Computed values

formula; space group; system; theory; result
Li3VS4; P-43m; -; BLYP; mean atomic volume 29 Å³ per atom
Al1 Ga3 In2 N6; P3m1; -; LDA; calculated direct band gap 0.671 eV
Co3 Cu3 Sn2; Pmm2; -; PBE; magnetic moment 0.3 μ_B/atom
Ag2 Cu1 Sn1; P2_1/m; (001)-plane biaxial strain: +3%; PBEsol; "longest Ag bond length in the first coordination shell 3.046 Å; strain perpendicular to the (001) plane -4.059 %"